First-principles data

CaMn2O4 [Pbcm] by HSE06 -> narrowing of the HSE06 gap on aligning the spins 0.71 eV, HSE06 gap with parallel spins 3.05 eV